Computed values

a free-standing (101) film of 8 cation layers cut from polar orthorhombic (Pca21) ZrO2 (polar axis c, at -3% biaxial strain, with 1 × (OH⁻ added on the positive face and H⁺ added on the negative face) per 35 Å² cell) was studied in r²SCAN+rVV10 (remark: not checked against measurements), where its mean cation–O bond length for 2-coordinate O on the positively polarized surface equals 2.01 Å, its mean Bader charge of 2-coordinate oxygen at the positively polarised face equals -1.27 e, its mean cation–O bond length for 3-coordinate O on the positively polarized surface equals 2.19 Å, its mean Bader charge of 3-coordinate oxygen at the positively polarised face equals -1.33 e, its ⟨d(M–OH)⟩ for μ_2-OH on the P+ face equals 2.23 Å and its mean net charge from Bader analysis of OH with 2 cation neighbours on the polarisation's positive face equals -0.70 e.
a free-standing HfO2 slab (parent phase: antipolar orthorhombic Pbca, orientation: (211), cation layers: 4) (indexed on a 10.0 × 5.2 × 5.0 Å cell, bare) was studied in r²SCAN+rVV10 (remark: not checked against measurements), where its avg. bond length of surface O (CN = 2) equals 1.98 Å, its mean Bader charge of 2-coordinate oxygen at the surface equals -1.25 e, its avg. bond length of surface O (CN = 3) equals 2.15 Å, its mean Bader charge of 3-coordinate oxygen at the surface equals -1.33 e, its avg. bond length of surface O (CN = 4) equals 2.17 Å and its mean Bader charge of 4-coordinate oxygen at the surface equals -1.34 e.
a freestanding (010)-oriented Hf0.5Zr0.5O2 thin film 6 cation layers thick, cut from the ferroelectric orthorhombic Pca2_1 phase (polar axis c, Hf and Zr in alternate planes, at -1.5% biaxial strain, bare) was studied in r²SCAN+rVV10 (remark: not checked against measurements), where its avg. bond length of surface O (CN = 2) equals 1.99 Å, its mean Bader charge of 2-coordinate oxygen at the surface equals -1.24 e, its avg. bond length of surface O (CN = 4) equals 2.20 Å and its mean Bader charge of 4-coordinate oxygen at the surface equals -1.36 e.
a free-standing slab model of the anatase (I41/amd) TiO2 (001) surface containing 4 cation layers (bare) was studied in r²SCAN+rVV10 (remark: not checked against measurements), where its avg. bond length of surface O (CN = 2) equals 1.97 Å, its mean Bader charge of 2-coordinate oxygen at the surface equals -1.09 e, its avg. bond length of surface O (CN = 3) equals 1.94 Å and its mean Bader charge of 3-coordinate oxygen at the surface equals -1.19 e.